At the r2SCAN+rVV10 level, Al2Te3 (Cc) shows a splitting of the top two valence bands of 0.39 eV. According to r2SCAN+rVV10, Zr6CI12 (R-3) has a splitting of the top two valence bands of 1.29 eV. At the DFT-r2SCAN level, ZnK6O4 (P6_3mc) shows a splitting of the top two valence bands of 0.00 eV. According to r2SCAN+rVV10, CdRbGeP2 (P-1) has a splitting of the top two valence bands of 0.34 eV. At the DFT-r2SCAN level, Na2Te2O5 (C2/c) shows a splitting of the top two valence bands of 0.05 eV. At the DFT-r2SCAN level, BiGa2AlO6 (C2/c) shows a splitting of the top two valence bands of 0.40 eV. According to r2SCAN+rVV10, Ba5As2OSe (Cmc2_1) has a splitting of the top two valence bands of 0.04 eV. According to DFT-r2SCAN, Ag2PS3 (P212121) has a splitting of the top two valence bands of 0.00 eV. At the DFT-r2SCAN level, Cr2LaTlO8 (P4/nnc) shows a splitting of the top two valence bands of 0.00 eV. At the r2SCAN+rVV10 level, C12H13NO3RuSi (P-1) shows a splitting of the top two valence bands of 0.00 eV. According to r2SCAN+rVV10, AuLaBaTe3 (Cmcm) has a splitting of the top two valence bands of 0.05 eV. At the r2SCAN+rVV10 level, NaK3Te2 (Ibam) shows a splitting of the top two valence bands of 0.00 eV. According to DFT-r2SCAN, PaK3Ge2O8 (P-3m1) has a splitting of the top two valence bands of 0.00 eV. According to DFT-r2SCAN, Li2S2 (P4_2/mnm) has a splitting of the top two valence bands of 0.00 eV. At the DFT-r2SCAN level, Cr2AlCsO8 (C2/m) shows a splitting of the top two valence bands of 0.23 eV. According to r2SCAN+rVV10, C9H11Br2NO5 (P-1) has a splitting of the top two valence bands of 0.04 eV.